DFT results

Sc$_{4}$SbBi$_{3}$ (010) surface (P2/c, No. 13), t$_{film}$ = 8.3 Å by HISS → work function φ 4.09 eV